CoTiAl2 in R3m
functional: EAM (force field)
remark: doubtful: it relaxed to a cell whose proportions differ from the given one's by over 8%
B_0: 91 GPa

ScPb2NbO6 in P4/mmm
functional: mBJ
remark: doubtful
average electron effective mass: 0.55 mₑ